the second transition state in the aqueous cleavage of the B-O bond of B(OH)2-OSi(OH)3 (a cluster model of borosilicate glass) by HF2⁻ with NH4⁺, 3 further explicit waters, etchant at 1 mol/L, its parts already together, associative path; at this point: 2 H transfers by ωB97M-V/SMD//B3LYP-D4 → Wiberg bond order (WBO) of the boron–oxygen bond to the leaving group 0.60, intrinsic atomic orbital partial charge on the central boron atom 0.96 e, partial charge on the leaving oxygen from intrinsic atomic orbital analysis -0.82 e
amorphous InGaZnO4 (a-InGaZnO4), O atom (bonded to 1 Ga and 3 Zn; 3.19 Å from the defect) at an O vacancy holding one H (charge -1; as H on metal; the missing O was bonded to 3 In and 1 Zn; nearest metals Zn at 1.6 Å, In at 1.9 Å, In at 2.4 Å, In at 2.4 Å and Ga at 3.5 Å) by r²SCAN (remark: such values missed their lab check; a learned potential made the glass; metals trap two of the electrons, and in HSE06 such forms are almost never as stable as charge +1) → ¹⁷O quadrupole coupling constant (C_Q) -2.82 MHz, EFG tensor asymmetry 0.86
rutile polymorph of TiO2, (111) film strained 25% of the way to the lattice of WO2, space group C2/c, the ideal rutile cell's axes a ≤ b by GGA-PBEsol (remark: not checked against measurements) → cell parameter a 4.631 Å, unit-cell dimension b 4.631 Å, lattice parameter c 2.932 Å, unit-cell volume per formula unit (V/Z) 31.44 Å3, maximum lattice angle deviation from 90° 0.9 °
dissociation of Al(N(CH3)2)2I* into Al(N(CH3)2)2* and I* on Al-terminated γ-TiAl(110) by rev-vdW-DF2 → stretched Al-I bond length in the TS geometry (bond breaking) 3.16 Å, modulus of the imaginary harmonic frequency of the transition structure on a rigid slab 16 cm^-1, net charge on the adsorbate at the saddle point (Bader partitioning) -1.30 e, ΔZPE‡ (forward) -0.03 eV
unsupported 6-cation-layer HfO2 (001) slab cleaved from the tetragonal P42/nmc phase, indexed on a 3.6 × 3.6 × 5.2 Å cell, 2×1 cell, bare by r²SCAN+rVV10 (remark: not checked against measurements) → polymorph energy of the bulk from which the slab was cut, measured from the monoclinic (P21/c) bulk 127.8 meV per cation
gaseous CuCp(OH2) by PBE0-D3(BJ) → molecular dipole 5.63 D, highest occupied molecular orbital eigenvalue, ε_HOMO -5.20 eV, calculated ΔE_HOMO-LUMO 3.87 eV, zero-point vibrational energy 281.8 kJ/mol, standard absolute molar entropy, 298 K 381 J/(mol K), ω of the strongest IR band (harmonic) 457 cm^-1
a-In-Zn-O (cation ratio In:Zn = 5:1), In atom (bonded to 6 O; to 5 O without the defect; 3.98 Å from the defect) at interstitial H (charge +1; as a hydroxyl; nearest metals In at 2.4 Å, In at 2.5 Å, In at 2.6 Å, In at 2.8 Å and In at 3.3 Å) by r²SCAN (remark: such values missed their lab check, which had only other elements; a learned potential made the glass) → ¹¹⁵In NQCC (C_Q) 256 MHz, EFG tensor asymmetry 0.38
Cu + Sb system (two neutral atoms in free space), lowest electronic state found, relative to the separate atoms by scalar-relativistic CCSD(T) (remark: not checked against measurements) → V(r = 1.3 Å) 39.23 eV, V(r = 1.4 Å) 24.38 eV, V(r = 1.5 Å) 14.89 eV, V(r = 1.6 Å) 8.743 eV, V(r = 1.8 Å) 2.130 eV, V(r = 2 Å) -0.602 eV
acid dissociation [FeCl(H2O)5]²⁺ ⇌ [FeCl(OH)(H2O)4]⁺ + H⁺ in water by ωB97M-V/SMD//B3LYP-D4 with no outer waters and a literature proton hydration energy (remark: this method missed its lab check; the method's mean absolute error on like measurements is 4.1 log units) → acidity constant pK_a at 25 °C -4.7, ΔrG⦵(25 °C) -26.7 kJ/mol
Cl at a Σ = 13 (510)[001] symmetric tilt GB in body-centred cubic Mo, one solute atom per 0.76 nm² by r²SCAN (remark: not checked against measurements) → ΔE_seg,FS from substitutional bulk Mo, solute in as-cleaved position, negative if bound -6.00 eV
Cu2O(100) with 5.6 bridging OH/nm² (model of native copper oxide), HfI4 adsorbed, 1.43 nm² cell by transition-state theory on HSE06-D3(BJ)//r²SCAN+rVV10 (remark: not checked against measurements; includes a rearrangement of the surface) → Arrhenius activation energy for molecular desorption (250 °C) 2.21 eV, log10 of the molecular desorption rate constant in s⁻¹ at 150 °C -8.4, log10 of the molecular desorption rate constant in s⁻¹ at 250 °C -3.4, log10 of the molecular desorption rate constant in s⁻¹ at 350 °C 0.0, log10 of the molecular desorption rate constant in s⁻¹ at 450 °C 2.4
zinc-blende InAs (space group F-43m), point defect Si_As, charge -1, no free-carrier scattering by HSE06 (partly with r²SCAN force constants) + T-matrix and Boltzmann transport (remark: the same calculation in r2SCAN missed its lab check on dopants that give free carriers; the defect's scattering is probably a little low) → lattice thermal conductivity (LTC) with 1 × 10^17 defects/cm^3 at T = 300 K 27.3 W m⁻¹ K⁻¹, κ_lat(300 K) at a defect concentration of 1×10¹⁸ cm⁻³ 27.2 W m⁻¹ K⁻¹, κph (T = 300 K, n_def = 1 × 10¹⁹ cm⁻³) 26.8 W m⁻¹ K⁻¹, lattice thermal conductivity at 300 K for a defect concentration of 1 × 10²⁰ cm⁻³ 23.6 W m⁻¹ K⁻¹, phonon heat conductivity for 1 × 10²¹ defects per cubic centimeter at 300 K 14.7 W m⁻¹ K⁻¹
dried amorphous SiO2 substrate with exposed, strained silicon sites and 1.4 × 10¹⁴ free OH groups per cm², Si atom (in H5Si2; bonded to 3 H and Si) of reacted Si2H6 (split into H5Si2 (on O) and H (on Si)), coverage 0.69 per nm² by r²SCAN+rVV10 (remark: one small patch, and a learned potential made the glass; the surface is metastable, as it has a lower form; other products may be lower) → length of the shortest silicon–hydrogen bond 1.48 Å, longest Si–H bond length 1.49 Å, bonded Si–Si distance 2.33 Å, vertical distance above the highest heavy atom of the adsorbate-free surface 0.3 Å
O + Tc system (two neutral atoms in free space), lowest electronic state found, relative to the separate atoms by scalar-relativistic Hartree-Fock (remark: not checked against measurements) → V(r = 1 Å) 36.64 eV, V(r = 1.1 Å) 20.50 eV, V(r = 1.2 Å) 11.19 eV, V(r = 1.3 Å) 5.902 eV, V(r = 1.4 Å) 2.491 eV, V(r = 1.5 Å) 0.223 eV
a-In-Zn-O (cation ratio In:Zn = 1:3), O atom (bonded to 2 In and 2 Zn; 2.59 Å from the defect) at interstitial H (charge -1; as H on metal; nearest metals Zn at 1.7 Å, Zn at 1.7 Å, Zn at 2.5 Å, Zn at 2.7 Å and Zn at 2.8 Å) by r²SCAN (remark: not checked against measurements; a learned potential made the glass; usually not the lowest form at this charge; without the cell's charged background, about 0.2 eV higher per unit of positive charge; with the core hole its sign may differ) → initial-state chemical shift of the O 1s binding energy from its mean in the defect-free film -0.08 eV, initial-state O 1s core-level binding energy shift relative to the same atom in the defect-free structure -0.14 eV
Ti(CH2)(CH3)* on Al-terminated Al3Ti(110) by rev-vdW-DF2 (remark: this method missed its lab check) → ΔEf (vs. Ti(s), CH4(g), H2(g)) 0.98 eV
a-Al2O3 with a surface OH coverage of 7.2 per nm², reaction Mo(CO)6 → Mo(CO)5* + CO at a full inhibitor layer of butylphosphonic acid (bound by BuPO3H2 + OH* → PC4H10O3* + H2O; 5.4 per nm²), less one molecule per cell,, 1.11 nm² cell by HSE06-D3(BJ)//r²SCAN+rVV10 (remark: not checked against measurements; from a constrained structure, not a true saddle; one patch of a glass that a learned potential made; the reference layer relaxed to a lower form; the slab has a lower form) → transition-state energy relative to the separated reactants 4.74 eV, activation barrier relative to the adsorbed state 5.36 eV
the gas-phase dissociation Ca(OH) → Ca + OH by r²SCAN-D4//ωB97X-D3(BJ) (remark: not checked against measurements) → 0 K bond dissociation energy 4.38 eV
reaction Ru(cod)* + O* → Ru* + cyclo[CH(O)CH2CH2CHCHCH2CH2CH]* on Ru(0001), cod: 1,5-cyclooctadiene by RPBE//rev-vdW-DF2 (remark: the saddle is only one stage's, and another may be higher; the barrier may be too low, as DFT didn't follow the whole path; DFT didn't follow the whole path) → Ea relative to separately adsorbed reactants 2.71 eV
model 2 of the a-SiO2/a-InGaZnO4 interface with a nearby O vacancy and added F, 0.5 Å into the amorphous SiO2 from interface 2 by r²SCAN (remark: one site in one model; shallow levels aren't counted; includes a wider rearrangement of the stack) → Fermi-level-independent charge state in the band gap of amorphous InGaZnO4 1 e
monoclinic (P21/c) HfO2 with In on 12.5% of the cation sites and compensating vacancies on 3.12% of the O sites, stress-free, one quasi-random Hf28In4O62 cell by r²SCAN+rVV10 → mean static relative permittivity at constant strain 16.6, smallest principal component of the clamped static dielectric tensor 14.3, second-largest principal static permittivity at constant strain 16.9, greatest principal value of the static relative permittivity tensor at zero strain change 18.7
ferroelectric o-phase (Pca21) Hf0.5Zr0.5O2 (001) layer between two grounded Ti-terminated TiN (111) contacts, 4 cation planes thick, ordered alloy, rock-salt TiN strained to fit the film, abrupt single-domain model, polarization counted from cubic fluorite, polarity named as it started, at the interface that the polarization points away from by r²SCAN+rVV10 (remark: not checked against measurements; the film didn't stay uniform, so its phase and any polarization are only the starting ones; the film reconstructed here) → interfacial Hf–Ti contact density (Hf in the film, Ti in the electrode) 12.6 per nm², closest Hf(film)···Ti(electrode) contact 2.88 Å, average Hf(film)–Ti(electrode) bond length 3.37 Å
InGaZnO4 (R3m) with Lu on 25% of the In sites (3.1×10²¹ cm⁻³), crystal with Ga and Zn in separate layers, periodic array of neutral dopants, at the undoped r2SCAN lattice, no spin-orbit coupling by LAK on r²SCAN geometries (remark: not checked against measurements) → shift of the valence band maximum on doping, referenced to the host atomic cores -0.019 eV, band-unfolding weight of the VBM state 99 %, fraction of the valence band edge state on lutetium 0.2 %, CBM energy of the doped crystal relative to the pristine CBM, after alignment at the host cores 0.258 eV, retained spectral weight at the conduction band minimum (CBM) 96 %, Lu-projected weight of the conduction-band edge 2.8 %
the reaction Al(CH3)3F* → Al(CH3)2F* + CH3* on Rh(111) by optB88-vdW//rev-vdW-DF2 (remark: the same calculation in rev-vdW-DF2 missed its lab check; a bond is so stretched that an adsorbate may be little more than its pieces; a pose with a barely broken bond is lower; the path may not begin at the reactant's pose; DFT didn't follow the whole path) → activation energy from the adsorbed reactant 0.20 eV
Au (space group Fm-3m), freestanding 1.17-nm-thick (110)-oriented thin film, 8 atomic layers, 300 K, current along [1-10] by PBEsol on rescaled r²SCAN geometries (remark: not checked against measurements) → conductance per unit width in the ballistic limit 13.8 G₀/nm, ballistic conductance per unit cross-sectional area 0.925 ×10¹⁵ S/m², conductance per unit cross section relative to bulk in the ballistic limit 1.01, (σ/τ)/(σ/τ)_bulk at equal constant τ 0.914
CrB-type ScSi by HSE (remark: not checked against measurements) → product of bulk resistivity and electron mean free path for current along a, with constant mean free path 38.9 ×10⁻¹⁶ Ω m², ρλ along the b axis at constant λ 29.5 ×10⁻¹⁶ Ω m², c-axis ρ₀λ figure of merit in the constant-mean-free-path approximation 7.00 ×10⁻¹⁶ Ω m², (ρ₀λ)_avg, average over transport directions, constant mean free path 14.8 ×10⁻¹⁶ Ω m²
AlNi (space group Pm-3m), B at a vacancy trap on the Ni sublattice by RPBE on rescaled r²SCAN geometries (remark: not checked against measurements) → common logarithm of the vacancy content per matrix atom that puts half of the B in B–vacancy complexes at 100 °C -15.1, common logarithm of the vacancy content per matrix atom that puts half of the B in B–vacancy complexes at 400 °C -8.8, common logarithm of the vacancy content per matrix atom that puts half of the B in B–vacancy complexes at 800 °C -5.8
an isolated pair of neutral Na and Y atoms, lowest electronic state found, spin-unrestricted by scalar-relativistic LDA (remark: unlike r2SCAN's) → N↑ − N↓ at 0.6 Å separation 0.00, N↑ − N↓ at 1 Å separation 2, N↑ − N↓ at 1.1 Å separation 2, N↑ − N↓ at 1.2 Å separation 2, N↑ − N↓ at 1.3 Å separation 2, N↑ − N↓ at 3 Å separation 2
bare C54-TiSi2(001), tetrakis(dimethylamido)hafnium adsorbed on a full inhibitor layer of aniline (bound by aniline → C6H6N* + H*; 4.5 per nm²), less one molecule per cell,, 1.57 nm² cell by transition-state theory on optB88-vdW//r²SCAN+rVV10 (remark: not checked against measurements; other bonds change too; the slab has a lower form; with estimated vibrations) → Arrhenius activation energy for molecular desorption (250 °C) 1.08 eV, log10 of the molecular desorption rate constant in s⁻¹ at 150 °C 6.2, log10 of the molecular desorption rate constant in s⁻¹ at 250 °C 8.7, log10 of the molecular desorption rate constant in s⁻¹ at 350 °C 10.3
amorphous oxide with a metal composition of In:Ga:Zn = 2:3:1, In atom (bonded to 6 O; 3.57 Å from the defect) at an O vacancy holding two H (charge 0; as two H on metals; the missing O was bonded to 1 In and 2 Ga; nearest metals Ga at 1.8 Å, In at 2.1 Å, Ga at 2.5 Å, Zn at 3.3 Å and Ga at 3.4 Å) by HSE06 on r²SCAN geometries (remark: such values missed their lab check, which had only other elements; a learned potential made the glass) → ¹¹⁵In NQCC (C_Q) 126 MHz
clean CoSi2(111) with the surface stacking sequence Si/Co/Si, F atom (bonded to Si of the surface; one of 3 alike) of reacted NF3 (split into N (on Co and Si) and 3 × F (on Si)), coverage 0.91 per nm² by r²SCAN ΔSCF on r²SCAN+rVV10 geometries (remark: its lab check passed, but had no case like this; other products may be lower) → BE(F 1s) relative to the Fermi edge with single-line experimental calibration 684.82 eV
removal of one chlorine atom from an isolated Zn(SiCl3)Cl molecule to leave Zn(SiCl3) by r²SCAN-D4//ωB97X-D3(BJ) (remark: not checked against measurements) → 0 K bond dissociation energy 4.47 eV